DFT results

crystal	space group	method	result
GaGeSb	#74	r2SCAN+rVV10	formation energy 0.02 eV/atom
ZnGeSb2	#14	hybrid DFT (HSE06)	theoretical band gap 0.00 eV
Au2RuO5	Imma	DFT (r2SCAN)	theoretical least direct gap 0.27 eV
samarium beryllium scandium sulfide (SmBe2ScS5)	#20	r2SCAN+rVV10	volume 20.0 Å³/atom
AsTeO4Br	#11	r2SCAN+rVV10	volume 17.5 Å³/atom
Ni2InSb3	P-6m2	r2SCAN+rVV10	volume 20.9 Å³/atom
cobalt titanium nitride (CoTi2N2)	#129	DFT (r2SCAN)	shear modulus 158 GPa; Young's modulus 393 GPa
barium ruthenium oxide (Ba2RuO6)	#12	DFT (r2SCAN)	largest atomic moment 1.17 μB; magnetisation 0.26 T; size of the spin polarisation at Fermi level 57 %; lead of parallel spins over the best other order 9 meV per magnetic atom